Simulation summary

amorphous InGaZnO4 of low density (5.53 g/cm³), Zn atom (bonded to 4 O; 3.99 Å from the defect) at an O vacancy holding one H (charge +1; as H on metal; the missing O was bonded to 2 In and 1 Ga; nearest metals In at 2.1 Å, In at 2.2 Å, Ga at 2.9 Å, Zn at 3.8 Å and Zn at 4.1 Å) | r2SCAN meta-GGA (remark: not checked against measurements; a learned potential made the glass; without the cell's charged background, about 0.2 eV higher per unit of positive charge; with the core hole its sign may differ) | initial-state Zn 1s binding-energy shift (relative to its element's mean in the defect-free film) 0.12 eV | initial-state Zn 1s binding-energy shift (relative to the same atom without the defect) 0.04 eV